Crystal, Symmetry, Case, Functional, Remark, Magnetic moment per atom [μ_B/atom]
In6Cu2CoNi6, "R-3, No. 148", -, DFT (r2SCAN), -, 0.17
MnGeTe3, "R-3, No. 148", "2D slab, layer count 1", hybrid DFT (HSE06), -, 0.80
CeAgSi2, Cmcm, -, DFT-PBEsol, -, 0.07
NiFe2W(100) surface, "I-4m2, No. 119", d_slab = 5.4 Å, r2SCAN+rVV10, -, 1.20
FeMnGe(010) surface, "Pmmn, No. 59", d_slab = 5.7 Å, mBEEF, -, 2.16
CoC4N2H4Cl2, Cmmm, "sheet, 3 layers", r2SCAN+rVV10, -, 0.23
BiNiHo, "F-43m, No. 216", -, DFT (r2SCAN), -, 1.26
CuNiCo2(11-20) surface, "R3m, No. 160", d_slab = 3.7 Å, DFT (r2SCAN), -, 1.16
Pt2Ni3, I4/mmm, "(110) surface, 7.6 Å film", DFT-PBEsol, doubtful, 0.49
RhFe2Ti, -, "(110)-cut slab, thickness ≈ 8 Å", DFT-PBEsol, doubtful, 1.10
Nd2Cu2Cd, Cmmm, -, PBEsol+SOC, -, 1.46
BaVS3 (barium vanadium sulfide), -, "(110)-cut slab, thickness of about 11 Å, with substitution of the outermost S by Te", DFT (r2SCAN), -, 0.16
ScGdSb(001) surface, "P4/nmm, No. 129", d_slab = 8.2 Å, PBEsol+SOC, -, 2.17
TaAlTiNaO6, "R3, No. 146", -, hybrid DFT (HSE06), -, 0.10
MoAg2Br6, "R-3, No. 148", "2D slab, layer count 1", optB86b-vdW+SOC, -, 0.22
ZrMnAgS4, "Imma, No. 74", -, BEEF-vdW, not the ground state, 0.57
EuTiO3Cl, -, "(100) film, about 9 Å thick, with S for the outermost O", DFT (r2SCAN), -, 1.00
Fe2ErB2, "I4/mmm, No. 139", -, PBEsol+SOC, -, 0.76
Co2Mo2W, "I4mm, No. 107", -, hybrid DFT (HSE06), -, 0.47
Ba2SrV3O9, P-3m1, -, SCAN+rVV10, -, 0.20
Ni6Fe6CoMn3, "I4mm, No. 107", -, hybrid DFT (HSE06), -, 2.24
InAu2Pr(110) surface, "Fm-3m, No. 225", d_slab = 5.0 Å, LDA+U, "doubtful: the cells may be in different spin or electronic states, so their differences needn't come from the stated change", 0.52
ordered UO2Br0.25Cl0.75, -, 2D slab, DFT (r2SCAN), -, 0.25
B1 neptunium monoselenide(110) surface, -, d_slab = 6.0 Å, hybrid DFT (HSE06), -, 2.20
Ni2PdPt(11-20) surface, "R3m, No. 160", d_slab = 5.3 Å, DFT-PBEsol, -, 0.56
MoRu2Co, P-6m2, "(11-20) surface, 6.7 Å film", r2SCAN+rVV10, -, 0.61
β-bismuth ferrite(001) surface, -, d_slab = 8.1 Å, hybrid DFT (HSE06), not the ground state, 0.87
Rb2NaNiF6, Fm-3m, -, DFT-PBEsol, -, 0.10
Fe2RuCa3O9, "P-3m1, No. 164", -, hybrid DFT (HSE06), -, 0.80
GaPt3Fe, "C2/c, No. 15", -, TM, -, 0.74
CoTi4Zr(110) surface, "P4/mmm, No. 123", d_slab = 8.4 Å, DFT-PBEsol, -, 0.00
orthorhombic yttrium orthoferrite(001) surface, -, d_slab = 10.3 Å, DFT (r2SCAN), -, 1.00